Calculated properties

Compound & Symmetry & Case & Theory & Remark & Result \\
\hline
wurtzite ZnO & P6$_3$mc & Cu-F pair (Cu$_{\mathrm{Zn}}$–F$_{\mathrm{O}}$), charge +1, spin 1/2, about Cs symmetry, nucleus: O with 1 Cu at 1.90 Å and 3 Zn at 1.99 to 2.00 Å, 1.9 Å from the atom with the most spin & r2SCAN on HSE06 geometries & - & ¹⁷O quadrupolar coupling constant C$_Q$ -2.67 MHz; spin density integrated over the atom's Voronoi cell 0.126 electrons \\
indium gallium zinc oxide (InGaZnO$_4$) & P2/m & Al-Zn pair (Al$_{\mathrm{Ga}}$–Zn$_{\mathrm{Ga}}$), Ga and Zn ordered in rows, charge 0, spin 1/2, about Cs symmetry, nucleus: O with 1 Al at 1.84 Å and 2 Zn at 2.09 to 2.10 Å, with the most spin & r2SCAN on HSE06 geometries & - & ¹⁷O quadrupolar coupling constant C$_Q$ -8.51 MHz; spin density integrated over the atom's Voronoi cell 0.590 electrons \\
rutile (TiO$_2$) & - & O vacancy, charge 0, spin 1, about C1 symmetry, nucleus: O with 3 Ti at 1.88 to 2.03 Å, 2.03 Å from the atom with the most spin & r2SCAN on HSE06 geometries & the sign means little, as η is near 1 & ¹⁷O quadrupolar coupling constant C$_Q$ -1.19 MHz \\
α-Al$_2$O$_3$ & - & Cu substitutional on Al, charge 0, spin 1, about C3 symmetry, nucleus: O with 3 Al at 1.86 to 1.97 Å and 1 Cu at 2.00 Å, 2.0 Å from the atom with the most spin, mean of 3 alike & r2SCAN on HSE06 geometries & - & ¹⁷O quadrupolar coupling constant C$_Q$ 2.74 MHz; spin density integrated over the atom's Voronoi cell 0.150 electrons \\
HfSiO4 & I41/amd & vacancy of O next to a vacancy of O, charge +1, spin 1/2, about C2v symmetry, nucleus: O with 1 Si at 1.63 Å and 2 Hf at 2.14 to 2.22 Å, 3.51 Å from the atom with the most spin, mean of 4 alike & r2SCAN on HSE06 geometries & - & ¹⁷O quadrupolar coupling constant C$_Q$ -2.36 MHz; spin density integrated over the atom's Voronoi cell 0.020 electrons \\
baddeleyite (ZrO$_2$) & - & vacancy-vacancy pair (V$_{\mathrm{O}}$–V$_{\mathrm{O}}$), charge -1, spin 1/2, on the O site with 4 Zr at a mean 2.21 Å and the O site with 4 Zr at a mean 2.21 Å, about Ci symmetry, nucleus: O with 3 Zr at 2.06 to 2.12 Å, 2.06 Å from the atom with the most spin, mean of 2 alike & PBEsol on HSE06 geometries & the sign means little, as η is near 1 & ¹⁷O quadrupolar coupling constant C$_Q$ -0.51 MHz \\
alpha-quartz SiO$_2$ & - & S substitutional on O, charge +1, spin 1/2, about C1 symmetry, nucleus: O with 2 Si at 1.59 to 1.64 Å, 2.9 Å from the atom with the most spin & r2SCAN on HSE06 geometries & - & ¹⁷O quadrupolar coupling constant C$_Q$ -5.03 MHz; spin density integrated over the atom's Voronoi cell 0.031 electrons \\
bixbyite In2O3 & Ia-3 & Sn on In's site next to a vacancy of In, charge -1, spin 1/2, on the In site with 6 O at a mean 2.18 Å and the In site with 6 O at a mean 2.19 Å, about C1 symmetry, nucleus: O with 4 In at 2.17 to 2.26 Å, 2.73 Å from the atom with the most spin & r2SCAN on HSE06 geometries & this charge is never the stable one & ¹⁷O quadrupolar coupling constant C$_Q$ 1.87 MHz; spin density integrated over the atom's Voronoi cell 0.054 electrons \\
baddeleyite-type HfO$_2$ & - & Ta substitutional on Hf, charge 0, spin 1/2, about C1 symmetry, nucleus: O with 1 Ta at 2.15 Å and 3 Hf at 2.15 to 2.24 Å, 2.15 Å from the atom with the most spin & PBEsol on HSE06 geometries & the sign means little, as η is near 1 & ¹⁷O quadrupolar coupling constant C$_Q$ 1.03 MHz \\
hafnium zirconium oxide (HfZrO$_4$) & Pc & Mg substitutional on Hf, polar orthorhombic phase, Hf and Zr in alternate (001) planes, charge -1, spin 1/2, about C1 symmetry, nucleus: O with 2 Hf at 2.03 to 2.21 Å and 1 Zr at 2.17 Å, 2.6 Å from the atom with the most spin & r2SCAN on HSE06 geometries & - & ¹⁷O quadrupolar coupling constant C$_Q$ 1.80 MHz; spin density integrated over the atom's Voronoi cell 0.090 electrons \\
beta-Ga$_2$O$_3$ & C2/m & Ni substitutional on Ga, charge 0, spin 1/2, on the Ga site with 6 O at a mean 2.00 Å, about C1 symmetry, nucleus: O with 3 Ga at 1.88 to 2.13 Å and 1 Ni at 1.89 Å, 1.89 Å from the atom with the most spin & DD-PBE0 on HSE06 geometries & the sign means little, as η is near 1 & ¹⁷O quadrupolar coupling constant C$_Q$ -3.47 MHz \\